Compound; Space group; Functional; Volume [A^3/atom]
NaY2NS2; P-3m1; r²SCAN; 19